DFT results

1. LaPdIn₂ in Cmmm: r2SCAN+rVV10 (remark: doubtful: it includes the strain energy of another functional's geometry) formation energy -0.72 eV per atom
2. PdCo2Si6 in Immm: DFT-PBE formation energy -0.32 eV per atom
3. AsAlO₃ in R3m: PBEsol+D3(BJ) formation energy -2.15 eV per atom
4. wurtzite SiGe in P6₃mc: DFT-PBE formation energy 0.05 eV per atom
5. Ba2PbSnSe6 in P4/mmm: DFT-PBEsol formation energy -0.77 eV per atom
6. Fe₂PBr in P4mm, FM: DFT (LDA) (remark: doubtful: it includes the strain energy of another functional's geometry) formation energy -0.11 eV per atom